Simulation summary

Task: estimate the r2SCAN+U shifted to the HSE06 gap result for tetragonal CoZn3Ca8Si8O28 (P-4, #81).
Answer: refractive index at long wavelengths 1.68, electronic permittivity 2.83, refractive index at 589 nm 1.70, birefringence at long wavelengths 0.006, birefringence at 589 nm 0.005 and Abbe number 56

Task: estimate the r2SCAN+rVV10 shifted to the HSE06 gap result for monoclinic Pu2LiNaBr8 (P2/m, #10).
Answer: refractive index at long wavelengths 1.78, electronic permittivity 3.18, refractive index at 589 nm 1.81, birefringence at long wavelengths 0.074, birefringence at 589 nm 0.081 and Abbe number 38